{"compound": "W3MoSe3Te5", "space_group": "P3m1, No. 156", "system": "bismuth substitutional on tungsten (next to 6 Se), 1/9 substitution", "method": "hybrid DFT (HSE06)", "theoretical gap between filled and empty levels [eV]": 0.000}
{"compound": "Y4AuAg3", "space_group": "P4/mmm, No. 123", "system": "neutral silver vacancy (site 1 of 2), calculated in a cell of 32 atoms", "method": "DFT (r2SCAN)", "density of states within about 0.4 eV of the Fermi level [states/eV per atom]": 0.692}
{"compound": "Pd2Cu7 (11-20) surface", "space_group": "P-31m, No. 162", "system": "film 9.0 angstroms in thickness", "method": "DFT (LDA)", "density of states within about 0.2 eV of the Fermi level [states/eV per atom]": 0.343}
{"compound": "IrCoGa2 (110) surface", "space_group": "P4/mmm, No. 123", "system": "film 8.3 angstroms in thickness", "method": "DFT (r2SCAN)", "density of states within about 0.2 eV of the Fermi level [states/eV per atom]": 0.435, "spin polarisation near the Fermi level [%]": -13.73, "largest spin moment on one atom [μB]": 1.132}
{"compound": "SnGeSSe", "space_group": "Pm, No. 6", "system": "neutral sulfur vacancy (site 4 of 4), 32-atom cell, μ_i = μ_i(pure element)", "method": "r²SCAN+rVV10", "remark": "doubtful: it includes the strain energy of another functional's geometry", "formation energy [eV]": 1.76}
{"compound": "V3PdCu", "space_group": "I4mm", "system": "(110) surface, 8.5 Å film", "method": "DFT (PBEsol)", "surface energy [J/m²]": 2.37}
{"compound": "Fe13Ge3", "space_group": "Pm-3m, No. 221", "system": "antimony substitutional on germanium, 1/6 substitution", "method": "PBEsol+DMFT", "largest lasting moment of a d shell in the paramagnet [μB]": 2.428, "largest instantaneous moment of a d shell [μB]": 2.651}
{"compound": "NiAgIn4", "space_group": "P4/mmm, No. 123", "system": "neutral indium-on-nickel antisite defect, calculated in a cell of 24 atoms", "method": "DFT (PBEsol)", "density of states within about 0.4 eV of the Fermi level [states/eV per atom]": 0.356}